W self-diffusion along the Σ5 (001) twist grain boundary in bcc W by RPBE (remark: the same calculation in r2SCAN missed its lab check) => W vacancy migration energy along [310] 0.82 eV, W vacancy migration energy along [-130] 0.82 eV, Em of the W self-interstitial along [310] 0.53 eV, Em of the W self-interstitial along [-130] 0.53 eV